Mo(110) (bare) versus β-phase Si3N4(0001) terminated by OH at 6.0 per nm² and NH at 6.0 per nm², initial uptake of MoCl5 after the inhibitor butanal (100 Pa; a full layer wherever it stays), precursor at 10 Pa / transition-state theory on r2SCAN+rVV10 (no better than guessing on published processes) (remark: this method missed its lab check on sticking probabilities; first steps on ideal surfaces, not a film's selectivity; the limits are for a further step that takes 1 s or no time; the slab has a lower form; this approach missed its lab check on selectivity; uptake on Mo(110) is rough; uptake on hydroxylated Si3N4 may be too high) / lower limit of lg of the ratio of uptake rates, Mo(110) over hydroxylated Si3N4, at 250 °C -0.6 / lower limit of lg of the ratio of uptake rates, Mo(110) over hydroxylated Si3N4, at 400 °C 2.1 / lower limit of lg of the ratio of uptake rates, Mo(110) over hydroxylated Si3N4, at 550 °C -0.8 / log₁₀ of uptake rate on Mo(110) over hydroxylated Si3N4 (upper limit, 250 °C) 4.2 / log₁₀ of uptake rate on Mo(110) over hydroxylated Si3N4 (upper limit, 400 °C) 3.3 / log₁₀ of uptake rate on Mo(110) over hydroxylated Si3N4 (upper limit, 550 °C) 2.7